Simulation summary

bare W(110), H2 adsorbed on a full inhibitor layer of trimethoxy(phenyl)silane (bound by SiPh(OMe)3 → SiC9H13O3* + ½ H2; 1.3 per nm²), 1.48 nm² cell; r²SCAN+rVV10 (remark: some of the layer's molecules broke further as it was packed); shortest distance from the molecule's H to the surface's C: 2.93 Å; net Bader charge of the adsorbed molecule: -0.02 e